Q: What does r²SCAN+U give for BiMn3(BO3)4 (space group C2) (at 600 K)?
A: The median group velocity vg of the heat carriers in the most thermally resistive direction is 1.8 km/s and the median lifetime of the phonons responsible for heat conduction along the hardest heat-flow direction is 4.3 ps.

Task: estimate the r²SCAN+rVV10 and r²SCAN result for monoclinic ZrSn2F8 (space group C2/m).
Answer: electron polaron coupling constant α 5.94, hole Fröhlich coupling constant 6.43 and mean longitudinal optical phonon energy 47 meV

Q: What does r2SCAN give for FeTi3S6 (space group P-31c)?
A: The vibrational free energy F_vib at T = 50 K is 41 meV/atom, the vibrational free energy F_vib at T = 100 K is 39 meV/atom, the vibrational free energy F_vib at T = 200 K is 25 meV/atom, the vibrational free energy F_vib at T = 298 K is 2 meV/atom, the vibrational free energy F_vib at T = 600 K is -112 meV/atom and the vibrational free energy F_vib at T = 1000 K is -320 meV/atom.

Q: What does HSE06 + SOC give for electrons in CdI2-type MgCl2?
A: The thermoelectric power (TEP) at 900 K with doping of 1e+18 per cubic centimetre is -510 μV K⁻¹, the thermoelectric power (TEP) at 900 K with doping of 1e+19 per cubic centimetre is -314 μV K⁻¹ and the thermoelectric power (TEP) at 900 K with doping of 1e+20 per cubic centimetre is -137 μV K⁻¹.